Computed values

Formula & Symmetry & Functional & Result \\
\hline
orthorhombic Ti$_{5}$Co$_{2}$AgC$_{5}$ & No. 51 & DFT (PBEsol) & volume per atom 10.7 Å³ per atom \\
monoclinic PdGeO$_{4}$ & No. 10 & DFT (r2SCAN) & formation energy per atom -1.09 eV per atom \\